Calculated properties

The reaction Hf(NMe2)4 → C8H23HfN4* + H* (by C-H scission; Hf(NMe2)4 = tetrakis(dimethylamido)hafnium) at a full inhibitor layer of (dimethylamino)trimethylsilane (bound by SiMe3(NMe2) → SiC5H14N* + ½ H2; 2.0 per nm²) on bare Rh(111) surface (A = 0.99 nm² per cell) was studied in r2SCAN+rVV10 (remark: r2SCAN+rVV10's magnetism here may be an artefact), where its Bader charge of the reacting Rh atom at the transition state equals 0.02 e, its Bader charge of the reacting C atom at the transition state equals 0.32 e and its Bader charge of the reacting H atom at the transition state equals -0.04 e.